DFT (r2SCAN) run on SnZr2C MAX phase finished: net magnetic moment = 0.0 μB/atom